| Compound | Space group | Case | Functional | Remark | Result |
|---|---|---|---|---|---|
| (001)-oriented tetragonal Sr₃Ge₂O₇ surface | I4/mmm | - | r2SCAN meta-GGA | - | surface energy 0.66 J/m2 |
| Ta9N4 | R-3m | - | r2SCAN meta-GGA | - | volume 13.7 Å³/atom |
| CsPaSb2 | P-3m1 | - | r2SCAN+rVV10 | - | formation energy -0.57 eV/atom |
| (101)-oriented tetragonal Al₂AgLiSe₄ surface | I-4 | against: water | band alignment (HSE06, as a correction to r2SCAN+rVV10) | from the mean of two faces 0.5 eV apart; about 0.4 eV more on a face of like energy | margin for making hydrogen at pH 7 by HSE06 0.67 eV |
| (121)-oriented orthorhombic InYS₃ surface | Pnma | - | r2SCAN meta-GGA | - | surface energy 0.54 J/m2 |
| (11-20)-oriented rhombohedral GaZn₃Co surface | R-3m | spin-unpolarized | r2SCAN meta-GGA | - | surface energy 1.45 J/m2 |
| orthorhombic Cd₂Rh₅SiB₂ | Pmc2₁ | H interstitial | r2SCAN meta-GGA | - | binding energy of one added H atom -0.04 eV; volume that one added H atom takes up 3.3 Å³; change of the cell's net moment with one H atom added 0.00 μB |
| monoclinic Zr₂Hf₅N₂ | C2/m | - | r2SCAN meta-GGA | - | bulk modulus 142 GPa |
| Ag2Co2O7 | Fd-3m | - | r2SCAN meta-GGA | - | largest atomic moment 0.77 μB; magnetisation 0.31 T; size of the spin polarisation at Fermi level 77 %; lead of parallel spins over the best other order 51 meV per magnetic atom |
| hexagonal AlCd₃Ag₂ | P6₃/mmc | - | r2SCAN+rVV10 | - | bulk modulus 83 GPa |
| (0001)-oriented rhombohedral AgScC₂O₆ surface | R-3 | - | r2SCAN+rVV10 | - | surface energy 0.50 J/m2 |
| triclinic Lu₂CoSe₂O₁₄Te₂ | P-1 | - | r2SCAN+U | - | mass that the first step gives off as O2 0.5 % |
| tetragonal In₅AgTe₄Se₄ | P-42m | - | HSE06 hybrid DFT | - | computed least direct gap 0.87 eV; computed band gap with spin-orbit coupling 0.71 eV |
| hexagonal Sc₄C₂SbF₂ | P6₃/mmc | - | r2SCAN meta-GGA | - | mean surface energy of the equilibrium shape 0.37 J/m²; share of the equilibrium shape on its main form of face 77 %; flatness of the equilibrium shape 6.28; elongation of the equilibrium shape 1; sphericity of the equilibrium shape 0.55; formation energy of a 5 nm particle -1.804 eV per atom |
| La3Fe2CrO9 | I212121 | - | r2SCAN+U | - | largest atomic moment 3.93 μB; magnetisation 0.00 T; lead of parallel spins over the best other order -134 meV per magnetic atom |
| trigonal B₁₄C₁₂N₁₃ | P-3 | - | r2SCAN meta-GGA | - | volume 9.5 Å³/atom |